First-principles data

Hf$_{2}$FeIn (P4/mmm)
functional: HSE06
remark: without LO-TO splitting
top optical phonon: 219 cm-1

CsYbO2 (R-3m)
functional: PBEsol
remark: without LO-TO splitting
top optical phonon: 478 cm-1

LaCu$_{3}$Al$_{2}$ (P6/mmm)
functional: PBEsol
remark: without LO-TO splitting
top optical phonon: 319 cm-1

AuAlSe$_{2}$ (I$\bar{4}$2d)
functional: LDA
remark: without LO-TO splitting
top optical phonon: 358 cm-1

SrBa$_{4}$O$_{5}$ (C2/m)
functional: MACE-MPA-0 (machine-learned potential)
remark: without LO-TO splitting
top optical phonon: 332 cm-1

SrMg4Ag5 (P4/mmm)
functional: PET-OMat-S (machine-learned potential)
remark: without LO-TO splitting
top optical phonon: 240 cm-1

AuGaSe2 (P-4m2)
functional: PBEsol+D3(BJ)
remark: without LO-TO splitting
top optical phonon: 254 cm-1

RuPtRhAl (F$\bar{4}$3m)
functional: rVV10
remark: without LO-TO splitting
top optical phonon: 244 cm-1